Simulation summary

When CaBe3O4 (No. 20) is calculated with r2SCAN, the ρ is 2.96 g/cm3, the E_compound − E_competing phases is 86 meV per atom and the cohesive energy is 6.06 eV atom⁻¹.

We ran r2SCAN+rVV10 on CuNCl (No. 55) and found that its ρ is 2.90 g/cm3 and its cohesive energy is 3.75 eV atom⁻¹.

When LaFeO2 (No. 166) is calculated with r2SCAN+U, the ρ is 5.19 g/cm3.

When NiTcCl6 (Fm-3m) is calculated with r2SCAN+rVV10, the ρ is 2.89 g/cm3, the E_compound − E_competing phases is 272 meV per atom and the cohesive energy is 3.23 eV atom⁻¹.